{"formula": "ordered Hf0.75Ti0.25N", "sg": "R-3m", "xc": "DFT (PBE)", "crystallographic density Dx [g/cc]": 11.82, "mean NN distance [angstrom]": 2.231, "length of lattice vector a [angstrom]": 3.172, "unit-cell edge length c [angstrom]": 30.92, "⟨d⟩ from the Ti site to its 6 NNs [angstrom]": 2.197}